* isolated slab with 8 metal-atom layers built from bulk ferroelectric Pca21 HfO2 in the (011) orientation, P ∥ c, F⁻(ads) on the P+ face and H⁺(ads) on the P− face, 1 of each per 37 Å² cell: r2SCAN+rVV10 (remark: not checked against measurements) vertical distance from cation layer 1 to cation layer 2, counted from the surface with positive bound charge 1.390 Å, vertical distance from cation layer 2 to cation layer 3, counted from the surface with positive bound charge 1.965 Å, vertical distance from cation layer 3 to cation layer 4, counted from the surface with positive bound charge 1.721 Å, vertical distance from cation layer 4 to cation layer 5, counted from the surface with positive bound charge 1.820 Å, vertical distance from cation layer 5 to cation layer 6, counted from the surface with positive bound charge 1.737 Å, vertical distance from cation layer 6 to cation layer 7, counted from the surface with positive bound charge 1.861 Å
* freestanding ZrO2 membrane with (-101) faces and 8 cation layers, derived from the monoclinic P21/c polymorph, NH3 coverage of 1 per 35 Å² on each side: r2SCAN+rVV10 (remark: not checked against measurements) out-of-plane distance between metal-ion layers 1 and 2, numbered from each free surface and averaged over the two 1.852 Å, out-of-plane distance between metal-ion layers 2 and 3, numbered from each free surface and averaged over the two 1.968 Å, out-of-plane distance between metal-ion layers 3 and 4, numbered from each free surface and averaged over the two 2.000 Å, out-of-plane distance between metal-ion layers 4 and 5, numbered from each free surface and averaged over the two 1.963 Å